DFT results

With LAK on r2SCAN geometries, we obtain for an In atom (bonded to 5 O; to 6 O without the defect; 2.18 Å from the defect) at an O vacancy (charge +2; the missing O was bonded to 2 In and 2 Zn; nearest metals Zn at 2.1 Å, In at 2.2 Å, In at 2.6 Å, Zn at 2.8 Å and Zn at 3.1 Å) in a-InGaZnO (In:Ga:Zn = 5:1:6) (remark: such values missed their lab check, which had only other elements; a learned potential made the glass) a QCC C_Q for In-115 of 90 MHz.

Calculations on an In atom (bonded to 4 O; 3.26 Å from the defect) at an O vacancy with one H 2.6 Å away (charge -1; as H on metal; the missing O was bonded to 2 In and 1 Ga; the metals nearest to the vacant site are Ga at 1.6 Å, In at 1.9 Å, In at 2.0 Å, Ga at 3.6 Å and In at 3.7 Å) in amorphous indium-gallium oxide (1:1 In:Ga) with LAK on r2SCAN geometries (remark: such values missed their lab check, which had only other elements; a learned potential made the glass; metals trap two of the electrons, and in HSE06 such forms are almost never as stable as charge +1) yield a QCC C_Q for In-115 of -337 MHz.

Calculations on an In atom (bonded to 6 O; 3.89 Å from the defect) at an O vacancy with one H 2.6 Å away (charge -1; as H on metal; the missing O was bonded to 2 In and 2 Zn; the metals nearest to the vacant site are Zn at 1.6 Å, In at 1.9 Å, In at 2.1 Å, Zn at 2.5 Å and Zn at 3.5 Å) in a-InGaZnO (In:Ga:Zn = 2:1:1) with HSE06 on r2SCAN geometries (remark: such values missed their lab check, which had only other elements; a learned potential made the glass; metals trap two of the electrons, and in HSE06 such forms are almost never as stable as charge +1) yield a QCC C_Q for In-115 of 255 MHz.

With LAK on r2SCAN geometries, we obtain for an In atom (bonded to 4 O; to 5 O without the defect; 3.11 Å from the defect) at interstitial H (charge -1; as a hydroxyl; nearest metals Ga at 2.4 Å, Ga at 2.5 Å, In at 3.1 Å, Ga at 3.3 Å and Ga at 3.3 Å) in a-InGaZnO (In:Ga:Zn = 1:2:1) (remark: such values missed their lab check, which had only other elements; a learned potential made the glass; metals trap two of the electrons, and in HSE06 such forms are almost never as stable as charge +1; includes a lasting rearrangement of the glass) a QCC C_Q for In-115 of 344 MHz.

With r2SCAN, we obtain for an In atom (bonded to 6 O; 2.97 Å from the defect) at an O vacancy (charge +2; the missing O was bonded to 4 In; nearest metals In at 2.0 Å, In at 2.5 Å, In at 2.9 Å, In at 3.0 Å and Zn at 3.2 Å) in amorphous indium-zinc oxide (5:1 In:Zn) (remark: such values missed their lab check, which had only other elements; a learned potential made the glass; includes a lasting rearrangement of the glass) a QCC C_Q for In-115 of -283 MHz and a quadrupolar asymmetry of 0.28.

With r2SCAN with semicore states, we obtain for an In atom (bonded to 5 O at 2.11 to 2.18 Å) in a-InGaZnO (In:Ga:Zn = 3:1:1) (pristine structure from quench run 8) (remark: such values missed their lab check, which had only other elements; a learned potential made the glass) a QCC C_Q for In-115 of 252 MHz.

Calculations on an In atom (bonded to 4 O at 2.03 to 2.13 Å) in amorphous In-Ga oxide (In:Ga = 2:1) (defect-free, quenched sample 7) with LAK on r2SCAN geometries (remark: such values missed their lab check, which had only other elements; a learned potential made the glass) yield a QCC C_Q for In-115 of -163 MHz.

Calculations on an In atom (bonded to 6 O at 2.09 to 2.39 Å) in amorphous indium-gallium oxide (1:2 In:Ga) (pristine structure from quench run 4) with r2SCAN with semicore states (remark: such values missed their lab check, which had only other elements; a learned potential made the glass) yield a QCC C_Q for In-115 of 243 MHz.

Calculations on an In atom (bonded to 6 O; 3.89 Å from the defect) at an O vacancy holding two H (charge 0; as two H on metals; the missing O was bonded to 2 In and 2 Zn; nearest metals In at 2.0 Å, Zn at 2.1 Å, Zn at 2.2 Å, In at 2.9 Å and Ga at 3.1 Å) in a-InGaZnO (In:Ga:Zn = 1:1:4) with r2SCAN (remark: such values missed their lab check, which had only other elements; a learned potential made the glass) yield a QCC C_Q for In-115 of 169 MHz and a quadrupolar asymmetry of 0.58.

Calculations on an In atom (bonded to 5 O; 3.57 Å from the defect) at interstitial H (charge -1; as H on metal; nearest metals In at 1.8 Å, In at 3.0 Å, Ga at 3.1 Å, Ga at 3.2 Å and Ga at 3.2 Å) in a-InGaZnO (In:Ga:Zn = 1:4:1) with LAK on r2SCAN geometries (remark: such values missed their lab check, which had only other elements; a learned potential made the glass; usually not the lowest form at this charge; includes a lasting rearrangement of the glass) yield a QCC C_Q for In-115 of 230 MHz.

With HSE06 on r2SCAN geometries, we obtain for an In atom (bonded to 5 O; 2.95 Å from the defect) at an O vacancy holding two H (charge +2; as one H on metal and a hydroxyl; the missing O was bonded to 3 In and 1 Zn; nearest metals Zn at 1.7 Å, In at 2.0 Å, In at 2.6 Å, In at 3.0 Å and In at 3.6 Å) in amorphous indium-zinc oxide (1:3 In:Zn) (remark: such values missed their lab check, which had only other elements; a learned potential made the glass) a QCC C_Q for In-115 of -299 MHz.

Calculations on an In atom (with a share of the trapped electrons; neighbours O at 2.06, 2.11 and 2.18 Å; nearest metal Ga at 2.63 Å; 1.62 Å from the defect) at an O vacancy (charge 0; the missing O was bonded to 1 In, 1 Ga and 2 Zn; nearest metals In at 1.6 Å, Ga at 1.9 Å, Zn at 2.1 Å, Zn at 2.1 Å and Zn at 3.5 Å) in amorphous In-Ga-Zn oxide (In:Ga:Zn = 1:3:6) with LAK on r2SCAN geometries (remark: such values missed their lab check, which had only other elements; a learned potential made the glass) yield a QCC C_Q for In-115 of -288 MHz and a quadrupolar asymmetry of 0.78.